Computed values

[r2SCAN+D3(BJ)] In5Ga3P6As2 (Pm), neutral P vacancy (site 1 of 6), 32-atom cell: calculated energy gap between occupied and unoccupied states = 0.000 eV
[rev-vdW-DF2] Ga5Al2Sb7 (R3m), neutral point defect Al_Sb (site 6 of 7), pure-element reservoirs, 42-atom supercell (remark: doubtful: it includes the strain energy of another functional's geometry): formation enthalpy = 1.30 eV
[vdW-DF-C09] gallium vanadate (Cmcm), (110) slab, film thickness 9.2 Å: E_vac − E_VBM = 4.15 eV
[DFT-HSE06] Hg2Zn3Se4Te (R3m), (010) slab, film thickness 8.4 Å: average distance from each atom to its closest neighbor = 2.496 Å, vertical distance between the film's topmost and bottommost nuclei = 7.152 Å, shortest interatomic distance = 2.398 Å
[r2SCAN+D3(BJ)-ATM] ScZrZn2 (Cmcm), (010) slab, film thickness 14.0 Å: electron work function = 4.01 eV
[DFT-HSE06] Ba2AuTe2F2 (P-4m2), neutral F vacancy (site 1 of 2), 28-atom cell: N(E) within ~0.4 eV of EF = 0.374 states/eV per atom
[DFT-HSE06] Mg2CdHg4Te7 (R3m), neutral point defect V_Hg (site 4 of 4), 42-site supercell (remark: doubtful: the run may have ended in a false, metastable or unconverged electronic or spin state): calculated largest gap near EF = 0.279 eV, calculated energy gap between occupied and unoccupied states = 0.000 eV
[Stillinger-Weber (force field)] CdHgZnSe3 (Cm): cell volume per atom = 26.1 Å³ per atom
[DFT-r2SCAN] CsAu2F7 (C2/c), (001) slab, film thickness 6.3 Å: surface energy per unit area = 0.11 J/m²
[DFT (LDA)] Mg5InY8Ga2 (I4mm), dopants far apart: N(E) within ~0.4 eV of EF = 0.833 states/eV per atom
[r2SCAN+D3(BJ)] Bi2Te3-type indium(III) telluride, point defect Au_In, x_Au = 12.5%: N(E) within ~0.4 eV of EF = 0.363 states/eV per atom
[r2SCAN+D3(BJ)] W2TiMoSe8 (Cm): lattice parameter a = 26.44 Å, cell length b = 3.328 Å, c = 5.811 Å
[MS-B86bl] Ti2Nb3Ta2C7 (Cm), neutral C vacancy (site 3 of 7), 42-atom cell, from the pure elements (remark: doubtful: it includes the strain energy of another functional's geometry): formation enthalpy = 0.25 eV
[TM] RbScTe2 (P6_3/mmc), neutral point defect V_Sc, 32-site supercell (remark: doubtful: the moment doesn't fit the electron count, so bands are partly filled on this k-mesh): net spin magnetization integrated over the cell = 1.151 μB, largest single-site spin moment (m_max) = 0.099 μB
[AM05] Heusler MnCo2Si, point defect Sb_Si, 1-in-8 replacement: N(E) within ~0.4 eV of EF = 0.434 states/eV per atom, spin polarization near EF = 37.56 %, net spin magnetization integrated over the cell = 40.99 μB, largest single-site spin moment (m_max) = 3.035 μB
[DFT-PBEsol] FePdNi4 (C2/m), (110) slab, film thickness 6.4 Å: net magnetization = 1.00 μB per atom
[DFT-r2SCAN] SrRh6GeAs3 (P-6m2), neutral Sr interstitial, 33-atom cell: N(E) within ~0.4 eV of EF = 0.431 states/eV per atom
[DFT-HSE06] NiZnAs (P4/nmm), (001) slab, film thickness 5.5 Å: electron work function = 4.80 eV
[DFT-HSE06] Sc2AsSe, (11-20)-oriented slab, thickness ≈ 10 Å, indexed as {110} in the underlying cubic cell, Bi substituted for the outermost Sc: calculated band gap = 0.00 eV
[r2SCAN+rVV10] NbNi2Te2Se (P-1), neutral point defect Se_Nb, 36-site supercell: N(E) within ~0.4 eV of EF = 0.580 states/eV per atom
[DFT-r2SCAN] ScPdSi (P-6m2), (11-20) slab, film thickness 6.3 Å (remark: doubtful: the cells may differ in a second way, such as a distortion that only some of them made, so their differences needn't come from the stated change): surface energy per unit area = 1.70 J/m²
[MS-B86bl] Mg4ScTi3Rh4Pt4 (P-42m) (remark: doubtful: it includes the strain energy of another functional's geometry): formation energy per atom = -0.86 eV atom⁻¹
[N12] CuInTe2 (I-42d), Ta substituting for In, 1 in 8: net spin magnetization integrated over the cell = 1.925 μB, largest single-site spin moment (m_max) = 0.968 μB
[TASK] CsRbPdSe2 (Imm2), (100) slab, film thickness 15.3 Å: E_vac − E_VBM = 2.06 eV
[PET-OMat-S (machine-learned potential)] YCu4Ga (Cmmm), Zn substituting for Ga, 1 in 6: substitutional energy = 0.36 eV
[HISS] Ba2AgIn2 (C2/m), (010) slab, film thickness 5.2 Å (remark: doubtful: it includes the strain energy of another functional's geometry): surface energy per unit area = 0.53 J/m²
[DFT-PBEsol] indium bismuthide (P4/nmm): N(E) within ~0.4 eV of EF = 0.341 states/eV per atom
[HSEsol] Fe2Co3Ni2, (100) film, about 8 Å thick (on the ordered crystal's own axes): net magnetization = 1.92 μB per atom
[DFT-r2SCAN] tetragonal triuranium silicide, (101) slab, film thickness 7.3 Å: average distance from each atom to its closest neighbor = 2.690 Å, vertical distance between the film's topmost and bottommost nuclei = 4.985 Å, shortest interatomic distance = 2.573 Å
[DFT-r2SCAN] Zr2Ir2CoNiAl2 (P-4m2), point defect Cu_Ni, 1-in-4 replacement: N(E) within ~0.4 eV of EF = 0.422 states/eV per atom, spin polarization near EF = 37.51 %, largest single-site spin moment (m_max) = 1.484 μB
[PET-MAD-S 1.6 (machine-learned potential)] CsCuSe (Cmcm): GH = 6.77 GPa, Hill Young's modulus EH = 17.64 GPa, ν_VRH = 0.302, aggregate compressional wave velocity VP = 2.402 km/s, shear sound speed (polycrystalline) = 1.279 km/s, Debye temperature from elastic constants = 127.9 K
[vdW-DF3-opt1] In2Bi2Se5 (P-3m1), neutral point defect V_Se (next to 3 Bi), 36-site supercell: calculated energy gap between occupied and unoccupied states = 0.000 eV